DFT results

Within PBEsol+D3, a Te-for-Se substitution (TeSe) in ordered InSe₀.₅S₀.₅ (space group No. 160) (substituted fraction x = 1/7) (remark: doubtful: it includes the strain energy of another functional's geometry) is found to have a ΔE_sub of 0.59 eV.
A P-for-Se substitution (PSe) (site 1 of 2) in Cd₃Se₂Te (space group No. 4) (substituted fraction x = 1/8) was studied in PET-OMat-S (machine-learned potential), where its ΔE_sub equals 1.58 eV.
Within LDA, Pb substituting for Al in GaAlAs2 (space group Pmn21) (1 in 8) (remark: doubtful: it includes the strain energy of another functional's geometry) is found to have a ΔE_sub of 2.06 eV.
Within PET-OMAD-S (machine-learned potential), a vanadium-for-Ta substitution in intermetallic Ta₂NbAl₉ (space group No. 69) (substituted fraction x = 1/6) is found to have a ΔE_sub of 0.22 eV.